compound & functional & remark & result \\
\hline
Ag(001)/wurtzite-type GaN(11−20) interface & r2SCAN+rVV10 & - & interface distance d$_{int}$ 2.13 Å \\
interface of PbSnO$_3$ with LaLuO$_3$, coherently strained to (001)-oriented PbSnO$_3$ & a dielectric-dependent hybrid with spin–orbit coupling & - & valence band discontinuity ΔE$_v$ (positive if higher in the first layer) 0.142 eV; calculated band gap of the first layer 3.003 eV; calculated band gap of the second layer 6.577 eV \\
cubic LaBi(100)/cubic NdSe(100) interface & r2SCAN+rVV10 & - & separation work 0.79 J/m2; shortest nearest-neighbour distance across the interface 3.22 Å; junction contact potential 1.35 eV \\
Ti/GaSb(100) interface & r2SCAN with HSE06 band edges & this method failed a lab check: a barrier's change between two contacts on one III–V crystal; this method failed a lab check: a barrier's change between two nitrides or other such compounds on Si or Ge & barrier height Φ$_{Bn}$ 0.34 eV; barrier height Φ$_{Bp}$ 0.19 eV \\
Pt$_3$Sn(111)/wurtzite-type GaN(10−10) interface & r2SCAN+rVV10 & - & interface distance d$_{int}$ 2.19 Å \\
cubic YH$_2$(110)/monoclinic As$_2$Te$_3$(001) interface & r2SCAN+rVV10 with HSE06 band edges & this method failed a lab check: a barrier's change between two metals on one substrate & barrier height Φ$_{Bn}$ -0.07 eV; barrier height Φ$_{Bp}$ 0.74 eV \\
tetragonal MgGeP$_2$(101) covered by tetragonal AgAlS$_2$(101), lattice match 2 & HSE06 & this method missed its lab check & valence band discontinuity ΔE$_v$ (positive if higher in the film) -0.36 eV; conduction band discontinuity ΔE$_c$ (positive if higher in the film) 0.75 eV \\
Ni(001)/SiO$_2$(101) (α-cristobalite type) interface & r2SCAN+rVV10 & - & interface distance d$_{int}$ 2.22 Å \\